{"formula": "hexagonal ordered Nb2In0.5Al0.5C", "sg": "#187", "xc": "LDA", "average DOS within approximately ±0.2 eV of the Fermi level [states/eV per atom]": 0.425}
{"formula": "tetragonal MgPt2Al", "sg": "#123", "xc": "sX-LDA", "average DOS within approximately ±0.2 eV of the Fermi level [states/eV per atom]": 0.301, "mean Fermi velocity ⟨v_F⟩ [10⁵ m/s]": 7.714}
{"formula": "trigonal ordered Hf0.75Zr0.25P", "sg": "#156", "xc": "MS2", "average DOS within approximately ±0.2 eV of the Fermi level [states/eV per atom]": 0.265}
{"formula": "tetragonal W2AuAl", "sg": "#139", "xc": "r²SCAN+SOC", "average DOS within approximately ±0.2 eV of the Fermi level [states/eV per atom]": 0.522}
{"formula": "A15 Ti3Ir", "sg": "Pm-3n", "case": "+0.75% uniaxial strain along [110]", "xc": "PBEsol", "remark": "doubtful: the cells may differ in a second way, such as a distortion that only some of them made, so their differences needn't come from the stated change", "average DOS within approximately ±0.2 eV of the Fermi level [states/eV per atom]": 1.291}
{"formula": "trigonal NbSnS2Se2", "sg": "#164", "case": "+1% biaxial strain in (0001), no Poisson relaxation", "xc": "r2SCAN", "average DOS within approximately ±0.2 eV of the Fermi level [states/eV per atom]": 0.373}
{"formula": "Sc3Tl", "sg": "Pm-3m", "xc": "optPBE-vdW", "average DOS within approximately ±0.2 eV of the Fermi level [states/eV per atom]": 2.049, "mean Fermi velocity ⟨v_F⟩ [10⁵ m/s]": 1.487, "Voigt–Reuss–Hill shear modulus [GPa]": 26.43, "Young's modulus E in the Hill approximation [GPa]": 69.29, "elastic tensor component C11 [GPa]": 89.86, "elastic tensor component C12 [GPa]": 46.56}
{"formula": "rhombohedral FePdF6", "sg": "#148", "xc": "r2SCAN", "average DOS within approximately ±0.2 eV of the Fermi level [states/eV per atom]": 0.382, "spin polarization P close to the Fermi level [%]": -100, "largest atomic spin magnetic moment [μB]": 4.111}